Simulation summary

V_Si near the Si₄O₅N₂/Si(001) interface, 8.9 Å into the Si from interface 2, at a site bonded to 4 Si; r²SCAN (remark: one site in one model; a nearby site is lower; a lower state of another sort isn't counted; the defect moves or rebonds away from this site; a broken-symmetry spin state; the same calculation in HSE06 missed its lab check); effective correlation energy U (charge -1) 0.24 eV
stepped (0001) surface of 4H-SiC (bilayer step height), all other surface sites capped by H, reaction H2(g) + Cl* → H* + HCl(g) (exchange with a surface group; the two bonds swap partners) at a surface C atom at a step's edge, a neighbouring C bears H, 2.62 nm² cell; rev-vdW-DF2//r2SCAN+rVV10 (remark: not checked against measurements); adsorption energy before reaction (negative if bound) -0.06 eV
HfO₂(1̄11) (monoclinic, hydroxylated, 2.3 terminal OH nm⁻² + 2.3 bridging OH nm⁻²), surface Hf atom (bonded to 6 O, and to O of the adsorbate; 1.8 Å below the adsorbate-free surface's top heavy atom) beside intact adsorbed MeOH, coverage 0.76 per nm²; PBEsol ΔSCF on r2SCAN+rVV10 geometries (remark: its lab check passed, but had no case like this; less sure for a transition metal in a compound); core-level Hf 4f7/2 binding-energy shift (relative to the substrate's own line) 0.16 eV
clean (001) face of TiSi₂ in the C54 structure, C atom (bonded to 3 H and Al, and to Ti of the surface) of intact adsorbed AlMe2Cl, coverage 0.64 per nm²; PBEsol ΔSCF on r2SCAN+rVV10 geometries (remark: its lab check passed, but had no case like this; the thin slab distorts; the surface is metastable, as it has a lower form; at best metastable, as a reacted form is lower); core-level C 1s binding energy (from the Fermi level, calibrated to one measured line) 284.18 eV
gas-phase reaction e + CH₂CN → CH₂⁺ + CN + 2e, parent molecule: cyanomethyl radical; PBE0-D3(BJ)//ωB97X-D3(BJ) (remark: not checked against measurements); thermochemical threshold energy at 0 K 16.61 eV
gas-phase dissociative ionization e⁻ + AlH(vinyl) → AlH⁺ + C2H3 + 2 e⁻; ωB97M-V//ωB97X-D3(BJ) (remark: not checked against measurements); thermochemical threshold energy at 0 K 10.40 eV
Cr3Si (Pm-3n), randomly placed Si vacancies, 6.2 per 100 lattice sites, or 25% of the Si sites; GGA-PBEsol; density of states at the Fermi level 0.65 states/(eV atom)
NO adsorbed on a bare CoSi₂(111) slab with a Si-Co-Si surface trilayer, coverage 0.91 per nm², intact; r2SCAN+rVV10; shortest bond from adsorbate N to surface Co 1.93 Å; shortest bond from adsorbate N to surface Si 1.91 Å; shortest bond from adsorbate O to surface Si 1.75 Å; largest change in N-O bond length on adsorption 0.285 Å
zircon (ZrSiO₄), Sn_Zr; HSE (remark: this charge state isn't settled); distance from the Sn atom to its nearest neighbour, O (charge +2) 2.01 Å; displacement of the Sn atom from the lattice site (charge +2) 0.28 Å; distance from the Sn atom to its nearest neighbour, O (charge 0) 2.11 Å; displacement of the Sn atom from the lattice site (charge 0) 0.00 Å; distance from the Sn atom to its nearest neighbour, O (charge -2) 2.31 Å; displacement of the Sn atom from the lattice site (charge -2) 0.00 Å
osbornite (TiN), Co_Ti; GGA-PBEsol (remark: not checked against measurements); change in formation energy at a hydrostatic volume change of -1.5% -30 meV; change in formation energy at a hydrostatic volume change of +1.5% 27 meV; change in formation energy at -2% biaxial strain in the (001) plane -84 meV; change in formation energy at +2% biaxial strain in the (001) plane 40 meV; change in formation energy at -1% strain under uniaxial stress along [100] -15 meV; change in formation energy at +1% strain under uniaxial stress along [100] 10 meV
Si–Cl bond cleavage by F⁻ in Si(SiH₃)₃–Cl (a cluster model of halogen-etched silicon) in aqueous solution, 3 further explicit waters, etchant at 1 mol/L, associative path; ωB97M-V/C-PCM//B3LYP-D4 (remark: this method missed its lab check; no saddle was found, so a constrained structure stands in for it); Gibbs energy of the second transition state relative to the separated reactants (Si-Cl breaks, 25 °C) -3.9 kJ/mol
antipolar Pbca phase of Hf₀.₅Zr₀.₅O₂ with Mn substituted on 6.25% of the cation sites and 3.12% of the O sites vacant for charge compensation, stress-free, one quasi-random Hf15Zr15Mn2O62 cell; HSE06 on r2SCAN+rVV10 geometries (remark: not checked against measurements); calculated band gap (counting any defect levels) 3.76 eV
rocksalt-structured MgO, (111) film clamped to the lattice of VN, space group R-3m; GGA-PBEsol (remark: not checked against measurements); strain energy relative to the stress-free cell 52.3 meV per formula unit; mean in-plane stress (positive if tensile) -14.7 GPa; imposed biaxial strain (positive if tensile) -3.24 %
Si-O• near SiO₂/Si(001) (model 4), 3.1 Å into the amorphous SiO2 from interface 2; TASK (remark: one site in one model; shallow levels aren't counted; a metastable neutral radical may be missing); stable charge across the gap of Si -1 e
SiH3(NMe2) adsorbed on bare β-Ga2O3(010), coverage 0.73 per nm², intact; r2SCAN+rVV10 (remark: the surface is metastable, as it has a lower form; at best metastable, as a reacted form is lower in r2SCAN+rVV10); deformation energy of the surface 1.34 eV; deformation energy of the adsorbate 2.64 eV; interaction energy of the deformed adsorbate and surface -6.56 eV; nonlocal dispersion term of the adsorption energy -0.46 eV
cubic TaN(100), initially unterminated, after 1.3 N/nm² were exchanged for 3 Cl each, 0.77 nm² cell; r2SCAN+rVV10 (remark: r2SCAN+rVV10's magnetism here may be an artefact; the starting surface has a lower form); work function 4.99 eV; change in work function from the unmodified surface 1.87 eV
amorphous-phase InGaZnO₄, O atom (bonded to 1 In, 1 Ga and 2 Zn; to 1 In, 1 Ga and 1 Zn without the defect; 2.54 Å from the defect) at interstitial H (charge -1; as H on metal; nearest metals Zn at 1.6 Å, Ga at 1.7 Å, Zn at 3.0 Å, Zn at 3.2 Å and Ga at 3.3 Å); HSE06 on r2SCAN geometries (remark: such values missed their lab check; a learned potential made the glass; usually not the lowest form at this charge); quadrupole coupling C_Q of ¹⁷O 3.64 MHz
gas-phase dissociation Ta(NtBu)F2 → TaF2 + NtBu; B2GP-PLYP-D3(BJ)//ωB97X-D3(BJ) (remark: not checked against measurements; a ground state's spin is unsure); bond dissociation energy at 0 K 6.25 eV
fluorinated wurtzite ZnO(10-10), with 11.9 F per nm², surface Zn atom (bonded to 2 O and 2 F; 1.2 Å below the surface's top heavy atom; one of 4 alike); PBEsol ΔSCF on r2SCAN+rVV10 geometries (remark: its lab check passed, but had no case like this; the surface is metastable, as it has a lower form; its calibration, in a metal, may not carry over); core-level Zn 2p3/2 binding energy (from the vacuum level, calibrated to one measured line) 1027.96 eV
D023 HfAl3 (I4/mmm); optB88-vdW//rev-vdW-DF2 (remark: not checked against measurements); harmonic free energy of formation at 200 °C -0.375 eV/atom; harmonic free energy of formation at 300 °C -0.369 eV/atom; harmonic free energy of formation at 400 °C -0.364 eV/atom
wurtzite GaN (P63mc), interstitial B, charge +3, no free-carrier scattering, averaged over directions; r2SCAN + T-matrix and Boltzmann transport (remark: this method missed its lab check on dopants that give free carriers; the defect's scattering is probably a little low); lattice thermal conductivity at 300 K (1e17 defects/cm³) 239 W/(m K); lattice thermal conductivity at 300 K (1e18 defects/cm³) 224 W/(m K); lattice thermal conductivity at 300 K (1e19 defects/cm³) 162 W/(m K); lattice thermal conductivity at 300 K (1e20 defects/cm³) 69.0 W/(m K)
first transition state in the aqueous cleavage of the V-O bond of VO(OH)2-OVO(OH)2 (a cluster model of V2O5) by H2O2 (keeping its O-O bond), 3 further explicit waters, etchant at 1 mol/L, a path on which the metal first binds the new group; at this point: V-O forms; B3LYP-D4/C-PCM; V-O distance (bond to the leaving group) 1.847 Å; magnitude of the imaginary frequency 71 cm-1; V-O distance (forming bond) 2.838 Å; angle between the forming bond and the bond to the leaving group 72 degrees
the aqueous oxidation of the Ge-Ge bond of GeH(GeH3)(OH)-GeH3 (a cluster model of germanium) by HO2⁻, 3 further explicit waters, etchant at 1 mol/L, one-step oxidation; r2SCAN-D4/SMD//B3LYP-D4 (remark: this method missed its lab check; the change with temperature is unreliable; ωB97M-V's barriers for Ge and SiGe are far above those from measured etch rates); log10 of the Eyring rate per bond in s⁻¹ (80 °C, 1 mol/L of etchant) 5.3
clean Mo(110), Cl atom (bonded to 3 Mo of the surface; one of 2 alike) of reacted Cl2 (split into 2 × Cl (on Mo)), coverage 0.89 per nm²; PBEsol ΔSCF on r2SCAN+rVV10 geometries (remark: not checked against measurements; other products may be lower); core-level Cl 2p3/2 binding-energy shift (relative to Cl bonded to Cl in gaseous Cl2, after adding the adsorbate-free surface's work function) -3.67 eV
wurtzite AlN (P63mc), interstitial H, charge -1, no free-carrier scattering, 1e20 defects/cm³; HSE06 (partly with r2SCAN force constants) + T-matrix and Boltzmann transport (remark: the same calculation in r2SCAN missed its lab check on dopants that give free carriers; the defect's scattering is probably a little low); mean phonon-defect scattering rate (2 THz) 0.17 ns⁻¹; mean phonon-defect scattering rate (3 THz) 0.79 ns⁻¹; mean phonon-defect scattering rate (4 THz) 2.2 ns⁻¹; mean phonon-defect scattering rate (6 THz) 9.7 ns⁻¹; mean phonon-defect scattering rate (8 THz) 45 ns⁻¹; mean phonon-defect scattering rate (12 THz) 36 ns⁻¹
Si₂Ge≡Si• centre near the HfO₂/SiO₂/Si₀.₅Ge₀.₅(001) interface, Si₀.₅Ge₀.₅ pseudomorphically strained to Si, 0.6 Å into the Si0.5Ge0.5 from interface 4, the lower (001) face of Si0.5Ge0.5 against SiO2, total charge 0, reaction: Si• + H2 → Si-H + H; HSE (remark: one path at one site in one model; the released atom ends up bonded, not free; more than one step, with one saddle converged; this method missed its lab check); forward barrier 1.02 eV
Ag_5/α-cristobalite SiO₂(101) with 4.9 single Si–OH groups per nm², unreacted with the surface; rev-vdW-DF2 (remark: the same calculation in r2SCAN+rVV10 missed its lab check; the flat form isn't level); energy of the heaped or upright form less the flat-lying form -0.02 eV
AlHCl adsorbed on Al-terminated θ-CuAl2(001); RPBE//rev-vdW-DF2 (remark: the same calculation in rev-vdW-DF2 missed its lab check); formation energy (against Al(s) and HCl(g)) -1.46 eV
the gas-phase dissociative ionization e⁻ + POI2 → PI2⁺ + O + 2 e⁻; ωB97M-V//ωB97X-D3(BJ) (remark: not checked against measurements); thermochemical threshold energy at 0 K 12.97 eV
otherwise H-passivated Si(001)-2×1 surface with rebonded SB steps, reaction SiH3CH3(g) → SiH2CH3* + H* (dissociative adsorption) at the two atoms of the upper terrace's last dimer (bare Si and bare Si), 4.73 nm² cell; RPBE//r2SCAN+rVV10 (remark: r2SCAN+rVV10 missed its lab check on barriers); activation barrier (from the adsorbed state) 0.20 eV; transition-state energy (relative to the separated reactants) 0.26 eV; reverse barrier 2.03 eV; overall barrier (largest rise from any state to a later one) 0.26 eV
Ti-site Rh in amorphous Ti₃₈B₂₅N₃₇, mean over sites; r²SCAN (remark: not checked against measurements; a learned potential made the glass); substitution energy (against bulk Rh and bulk Ti) 2.45 eV
unsupported 6-cation-layer (001) slab cleaved from ferroelectric o-Hf₀.₅Zr₀.₅O₂ (Pca21), polar axis c, Hf and Zr in alternate planes, at -1.5% biaxial strain, with 1 × (OH⁻ added on the positive face and H⁺ added on the negative face) per 26 Å² cell; r2SCAN+rVV10 (remark: not checked against measurements); effective coordination number in cation layer 1 (counted from the polarization's positive face) 5.6; effective coordination number in cation layer 2 (counted from the polarization's positive face) 6.8; effective coordination number in cation layer 3 (counted from the polarization's positive face) 6.8; effective coordination number in cation layer 4 (counted from the polarization's positive face) 6.8; effective coordination number in cation layer 5 (counted from the polarization's positive face) 6.7; effective coordination number in cation layer 6 (counted from the polarization's positive face) 5.8